DFT results

## ZnF2(110), reaction ZnBr* + F* + HBr(g) → ZnBr2* + HF(g) at a top Zn atom (originally bonded to 5 F), 1.65 nm² cell
HSE06-D3(BJ)//r2SCAN+rVV10 results
remark: not checked against measurements
ΔE of ligand uptake: -0.49 eV

## wurtzite Al0.67Sc0.33N doped with 8.33% Y on the cation sites, (0001) film at -2% biaxial strain, one quasi-random Al28Sc16Y4N48 cell, lowest unconstrained path found for polarization reversal in 48 formula units
LDA results
remark: not checked against measurements
transition-state energy for polarization switching, relative to the initial polar state: 74.6 meV per formula unit

## ScF3(100) at its fivefold site, reaction ScI3* → Sc vacancy + ScI3(g) at a top Sc atom (originally bonded to 5 F), 1.62 nm² cell
RPBE//r2SCAN+rVV10 results
remark: not checked against measurements; a state may be metastable; the vacancy's form may be peculiar to r2SCAN+rVV10
E_des(etch product): 2.76 eV

## amorphous InGaZnO4 (cooled at 3 K/ps), O atom (neighbours Ga at 1.80 Å (which has 4 O), Zn at 1.94 Å (4 O), Zn at 1.99 Å (5 O); 3.3 Å from the defect) at an O vacancy (charge 0; the missing O was bonded to 2 In, 1 Ga and 1 Zn; nearest metals Ga at 1.5 Å, Zn at 1.8 Å, In at 2.0 Å, In at 2.5 Å and Zn at 3.3 Å)
LAK on r2SCAN geometries results
remark: such values missed their lab check; a learned potential made the glass
¹⁷O quadrupole coupling C_Q (eQV_zz/h): -4.64 MHz
asymmetry parameter of the nuclear quadrupole interaction: 0.42

## freestanding GaN thin film with (0001) orientation and 2 cation layers derived from the wurtzite structure (P63mc), 2×2 cell, with 3 × (F⁻ added on the positive face and H⁺ added on the negative face) per 35 Å² cell
HSE06 on r2SCAN+rVV10 geometries results
remark: not checked against measurements; rough, as the bare film leaves this phase
total-energy change per pair of compensating surface charges, relative to the bare film, with HF consumed (negative if favored): -1.569 eV

## gas-phase dissociative ionization e⁻ + BMe2Et → BMeEt + CH3⁺ + 2 e⁻
CCSD(T)//ωB97X-D3(BJ) results
remark: not checked against measurements
E_th (thermochemical, 0 K): 14.20 eV

## α-cristobalite SiO2(101) surface with 4.9 single silanol groups per nm², Hf atom (in Cl3H2HfO3Zr; bonded to 2 O and 3 Cl) of the adsorbed product of the step Zr-O-H* + HfCl4 → Zr-O-HfCl3* + HCl (earlier: ZrCl4 binds at O-H and loses Cl as HCl, then H2O replaces the grafted group's Cl with OH, releasing HCl (three times)), coverage 0.61 per nm²
HSE06 ΔSCF on r2SCAN+rVV10 geometries results
remark: not checked against measurements; the product may have lower forms; less sure for a transition metal in a compound
shift in Hf 4f7/2 core ionisation energy relative to hafnium attached to 4 Cl in HfCl4 gas: -1.25 eV

## gaseous TaF5(py)⁺, doublet, cation of: pentafluoro(pyridine)tantalum
ωB97X-D3(BJ) results
Hirshfeld spin population on the pyridine ligand: 1

## the Σ3 (112)[1-10] symmetric tilt grain boundary in bcc Mo, pulled along its normal at 0 K with the lateral lattice held, 20-site bicrystal 2.7 Å across at its narrowest with boundaries 13 Å apart, 450 eV cutoff, strain counted from the clean bicrystal's length, tension positive
r2SCAN results
normal traction at 18% strain: 38.3 GPa
normal traction at 21% strain: 40.5 GPa
normal traction at 21.75% strain: 40.6 GPa

## clean Ru(0001), Hf(NO3)4 adsorbed on a full inhibitor layer of acetylacetone (enol) (bound by Hacac → C5H7O2* + ½ H2; 2.5 per nm²), 1.57 nm² cell, gas at 10 Pa
transition-state theory on optB88-vdW//r2SCAN+rVV10 results
remark: not checked against measurements; it binds more strongly between the inhibitors; the adsorbed precursor is ionized, so this holds only at about one per cell; with estimated vibrations
common logarithm of the fraction of sites occupied by the intact molecule at equilibrium at 250 °C, disregarding reactions: -3.2

## the gas-phase dissociative electron attachment e⁻ + SH(NEt2) → S(NEt2)⁻ + H
PBE0-D3(BJ)//ωB97X-D3(BJ) results
remark: not checked against measurements
E_th (thermochemical, 0 K): 1.65 eV

## gallium arsenide, Al_i defect, charge +3, no free-carrier scattering, 1e20 defects/cm³
HSE06 (partly with r2SCAN force constants) + T-matrix and Boltzmann transport results
remark: the same calculation in r2SCAN missed its lab check on dopants that give free carriers; the defect's scattering is probably a little low
lattice thermal conductivity suppression (1 − κ_L/κ_L,0) at 300 K: 41 %
defect-induced thermal resistivity at 300 K: 15 m K/kW

## breakdown of CHC already adsorbed on platinum (111) into CH* and adsorbed C
optB88-vdW//rev-vdW-DF2 results
remark: not checked against measurements
Δ_rE for separately adsorbed species: -0.84 eV

## fourth transition state in the aqueous cleavage of the Si-N bond of Si(NH2)3-NHSi(NH2)3 (a cluster model of silicon nitride) by HF, 3 further explicit waters, etchant at 1 mol/L, associative path; at this point: Si-N breaks
ωB97M-V/SMD//B3LYP-D4 results
Wiberg bond order (WBO) of the silicon–nitrogen bond to the leaving group: 0.09
partial charge on the central Si from IAO population analysis: 1.84 e
q_IAO(leaving N): -1.02 e

## hydroxylated β-Ga2O3(010), with 5.8 terminal OH and 5.8 bridging OH per nm², band of the O-H stretch of weakly hydrogen-bonded OH bonded to Ga (2 modes per cell), 1.4 nm² cell
r2SCAN+rVV10 results
remark: such values missed their lab check in r2SCAN+rVV10; noisy force constants
mean harmonic wavenumber weighted by IR intensity: 3729 cm⁻¹
harmonic band position after H → D exchange: 2714 cm⁻¹

## amorphous In-Ga-Zn oxide (In:Ga:Zn = 3:1:2), O atom (bonded to 2 In, 1 Ga and 1 Zn; 3.30 Å from the defect) at an O vacancy holding one H (charge -1; as H on metal; the missing O was bonded to 3 In and 1 Zn; nearest metals In at 1.7 Å, In at 2.1 Å, In at 2.5 Å, In at 2.7 Å and Zn at 3.7 Å)
HSE06 on r2SCAN geometries results
remark: such values missed their lab check; a learned potential made the glass; it may ionize in a larger cell; metals trap two of the electrons, and in HSE06 such forms are almost never as stable as charge +1
¹⁷O quadrupole coupling C_Q (eQV_zz/h): 3.25 MHz